Calculations on the (1 1 0) facet of orthorhombic Co$_{2}$PtCu$_{2}$ in Immm (slab thickness = 4.2 Å) with HSE06 hybrid DFT (remark: doubtful: the cells may be in different spin or electronic states, so their differences needn't come from the stated change) yield a work function of 4.83 eV.
With r2SCAN+D3(BJ)-ATM, we obtain for the (11-20) facet of rhombohedral scandium monoxide in R-3m (slab thickness = 6.6 Å) a work function of 2.64 eV.
Calculations on a neutral Al-on-Pt antisite in V6PtAl in Pm-3 (32-atom cell, from the pure elements) with HSE06 hybrid DFT (remark: doubtful: it includes the strain energy of another functional's geometry) yield a defect formation energy of 1.63 eV.
With DFT (PBEsol), we obtain for neutral antisite W on the Hf sublattice (W$_{Hf}$) in trigonal HfWN in P3m1 (cell size N$_{atoms}$ = 27) a DOS near E$_{F}$ (about ±0.4 eV) of 0.402 states/eV per atom.
With DFT-LDA, we obtain for a neutral B interstitial defect (B$_{i}$) in tetragonal LaRhSn$_{3}$ in I4mm (cell size N$_{atoms}$ = 25) a DOS near E$_{F}$ (about ±0.4 eV) of 0.428 states/eV per atom.
With PET-OMat-S (machine-learned potential), we obtain for Cr3Pd in Pm-3n a V/N of 13.3 A^3/atom.
Calculations on a Rh atom occupying a Si lattice site (Rh$_{Si}$) (6-fold site) in hexagonal Pt$_{2}$Si$_{3}$ in P6$_{3}$/mmc (substitution level 1/18) with PET-MAD-S 1.6 (machine-learned potential) yield a substitution energy of 0.12 eV.
Calculations on the (010) surface of UMoC2 in Pnma (7.9 Å film) with HSE06 hybrid DFT yield a calculated energy gap of 0.00 eV.
Calculations on the (10-10) facet of trigonal InGeO$_{3}$ in P-31m (slab thickness = 9.2 Å) with SevenNet-0 (machine-learned potential) yield a surface energy per unit area of 0.84 J/m².
Calculations on hexagonal ordered Ba$_{0.5}$Ca$_{0.5}$As in P-62m with SCAN (remark: doubtful: it includes the strain energy of another functional's geometry) yield a mixing enthalpy with respect to P-62m CaAs and P-62m BaAs of 34.47 meV per atom.
Calculations on the (0 0 1) facet of B19 VPt in Pmma (slab thickness = 9.5 Å) with BEEF-vdW (remark: doubtful: it includes the strain energy of another functional's geometry) yield a surface energy per unit area of 1.98 J/m².
Calculations on the (11-20) surface of NaLiBe2P2 in P-3m1 (9.1 Å film) with DFT (PBEsol) yield a surface energy per unit area of 0.75 J/m².
With r2SCAN meta-GGA, we obtain for monoclinic ordered PbSnSe$_{0.5}$Te$_{1.5}$ in C2/m (remark: doubtful) a harmonic mean of the directional hole effective masses of 0.083 m0.
With PET-OMAD-S (machine-learned potential), we obtain for Y substituting for La (next to 3 As and 3 Se) in La8As4PSe3 in R-3m (1 in 16) a substitution energy of -0.05 eV.
With r2SCAN+D3(BJ)-ATM, we obtain for the (1 0 0) facet of tetragonal Zr$_{2}$Zn$_{3}$ in P4/mbm (slab thickness = 9.7 Å) a surface energy per unit area of 2.06 J/m².
Calculations on Ag substituting for Pd in Fe3PtPdNi3 in P4mm (1 in 4) with PET-OMat-S (machine-learned potential) yield a substitution energy of 1.07 eV.